Calculated properties

| Compound | System | Theory | Remark | Gibbs free energy change on adsorption (harmonic) at 200 °C and 10 Pa [eV] | Gibbs free energy change on adsorption (harmonic) at 300 °C and 10 Pa [eV] | Gibbs free energy change on adsorption (harmonic) at 400 °C and 10 Pa [eV] |
|---|---|---|---|---|---|---|
| BH₂N(CH₃)₂* on Mo(111) | - | optB88-vdW//rev-vdW-DF2 | the same calculation in rev-vdW-DF2 missed its lab check on binding energies | -0.51 | -0.24 | 0.03 |
| CH₃ adsorbed on the Al/Co-terminated CoAl(110) surface | - | optB88-vdW//rev-vdW-DF2 | the same calculation in rev-vdW-DF2 missed its lab check on binding energies | -0.95 | -0.71 | -0.46 |
| HCHO* on Rh(211) | - | r²SCAN+rVV10//rev-vdW-DF2 | the same calculation in rev-vdW-DF2 missed its lab check on binding energies; the slab's lower magnetic state isn't used | -0.44 | -0.20 | 0.05 |
| CO2 adsorbed on Mo/N-terminated β-Mo2N(001) | - | RPBE//rev-vdW-DF2 | the same calculation in rev-vdW-DF2 missed its lab check on binding energies | 0.24 | 0.49 | 0.74 |
| CH₃C(CH₂)OH* on Ru(101̄1) | - | rev-vdW-DF2 | this method missed its lab check on binding energies | -0.40 | -0.12 | 0.16 |
| H₂/MoSi₂(110) (tetragonal phase, Mo/Si-terminated) | - | RPBE//rev-vdW-DF2 | the same calculation in rev-vdW-DF2 missed its lab check on binding energies | 0.60 | 0.79 | 0.98 |
| Ir(EtCp)(cod) adsorbed on Ir(111) | cod: 1,5-cyclooctadiene | optB88-vdW//rev-vdW-DF2 | the same calculation in rev-vdW-DF2 missed its lab check on binding energies | -0.04 | 0.25 | 0.53 |
| HF on Al-terminated Al₃Ta(110) | - | r²SCAN+rVV10//rev-vdW-DF2 | the same calculation in rev-vdW-DF2 missed its lab check on binding energies | 0.60 | 0.79 | 0.97 |
| CH₃CH₂CH₂CH₃ adsorbed on the silicon-terminated (021) face of the C49 polymorph of TiSi₂ (a axis shortest, b axis longest) | - | optB88-vdW//rev-vdW-DF2 | the same calculation in rev-vdW-DF2 missed its lab check on binding energies | 0.67 | 0.89 | 1.11 |
| SiH₄* on W(110) | - | rev-vdW-DF2 | this method missed its lab check on binding energies | -1.56 | -1.32 | -1.09 |
| CH3I adsorbed on Al/Rh-terminated RhAl(110) | - | RPBE//rev-vdW-DF2 | the same calculation in rev-vdW-DF2 missed its lab check on binding energies | 0.85 | 1.07 | 1.29 |
| AlH₂Cl adsorbed on θ-CuAl₂(001) with Al termination | - | RPBE//rev-vdW-DF2 | the same calculation in rev-vdW-DF2 missed its lab check on binding energies | -0.02 | 0.24 | 0.49 |
| Al(CH₃CH(CH₃)O)(C₂H₅)₂ on the Al-terminated γ-TiAl(110) surface | - | optB88-vdW//rev-vdW-DF2 | the same calculation in rev-vdW-DF2 missed its lab check on binding energies; some starts fell apart, so it may be short-lived | -0.53 | -0.21 | 0.11 |
| SiCl₃OH on Si-terminated Mo₃Si(110) | - | rev-vdW-DF2 | this method missed its lab check on binding energies | 0.72 | 0.98 | 1.23 |
| N₂H₄* on Cu(111) | - | r²SCAN+rVV10//rev-vdW-DF2 | the same calculation in rev-vdW-DF2 missed its lab check on binding energies | 0.17 | 0.40 | 0.62 |
| IrF5 adsorbed on Si-terminated IrSi(011) (axes b < a < c) | - | r²SCAN+rVV10//rev-vdW-DF2 | the same calculation in rev-vdW-DF2 missed its lab check on binding energies; some starts fell apart, so it may be short-lived | -4.89 | -4.60 | -4.31 |
| HF adsorbed on the Co/Si-terminated CoSi(100) surface | - | r²SCAN+rVV10//rev-vdW-DF2 | the same calculation in rev-vdW-DF2 missed its lab check on binding energies; the slab's lower magnetic state isn't used | 0.56 | 0.75 | 0.94 |
| CH3CN adsorbed on Al/Ni-terminated NiAl(110) | - | rev-vdW-DF2 | this method missed its lab check on binding energies | 0.13 | 0.38 | 0.63 |
| iPr-dad adsorbed on Ni-terminated δ-Ni2Si(100) (axes b < a < c) | iPr-dad: 1,4-diisopropyl-1,4-diazabutadiene | rev-vdW-DF2 | this method missed its lab check on binding energies | -1.11 | -0.78 | -0.46 |